First-principles data

Within HSE06, the (B$_{N}$ + Si$_{B}$) complex in h-BN (at the measured lattice, charge 0, spin 1/2, about Cs symmetry, nucleus: B with 2 N at 1.45 to 1.46 Å and 1 B at 1.61 Å, 1.61 Å from the atom with the most spin, mean of 2 alike) (remark: in a test radical the isotropic part was over 25% off the all-electron value) is found to have a principal ¹¹B hyperfine coupling constant of smallest magnitude of -14.0 MHz, a middle ¹¹B hyperfine tensor eigenvalue (ordered by magnitude) of -23.7 MHz, a largest-magnitude principal value of the ¹¹B hyperfine tensor of -24.8 MHz and a core spin-polarisation contribution to the ¹¹B Fermi contact term of -2.31 MHz.